HSE predicts that a defect pair of a missing N atom and Ti incorporated on the Si sublattice (v_N–Ti_Si) in β-Si3N4 (charge -2, spin 1/2, on the N site with 3 Si at a mean 1.74 Å, about Cs symmetry, nucleus: Si with 3 N at 1.78 to 1.81 Å, 2.57 Å from the atom with the most spin, mean of 2 alike) (remark: the isotropic part lacks core polarization) has an isotropic hyperfine constant a(²⁹Si) of 75.4 MHz and an anisotropic HF interaction constant b for ²⁹Si (defined by A∥ = a + 2b) of -2.10 MHz. HSE predicts that a defect pair of a missing O atom and P incorporated on the Si sublattice (v_O–P_Si) in quartz (SiO2) in #154 (charge 0, spin 1/2, about C1 symmetry, nucleus: Si with 3 O at 1.64 Å, with the most spin) (remark: the isotropic part lacks core polarization) has an isotropic hyperfine constant a(²⁹Si) of -981 MHz and an anisotropic HF interaction constant b for ²⁹Si (defined by A∥ = a + 2b) of -40.3 MHz.